[LDA] polar Pca2₁ phase of Hf₀.₅Zr₀.₅O₂ with 12.5 cat.% Sc and 6.25 cat.% Mo, zero external stress, random alloy modelled by one Hf₁₃Zr₁₃Sc₄Mo₂O₆₄ SQS: orientationally averaged static dielectric constant, clamped cell = 24.4, static relative permittivity εr along the long axis a at constant strain = 20.8, low-frequency dielectric constant along [010], clamped cell = 26.7, clamped static relative permittivity along the polar axis c = 25.6